First-principles data

[r2SCAN+rVV10] CsRb2ZrCl8 in P2/m: magnetic moment = 0.00 μB/atom
[r2SCAN meta-GGA] Sr2Ni3RhGe4 (strontium nickel rhodium germanide) in P-4m2, No. 115: magnetic moment = 0.04 μB/atom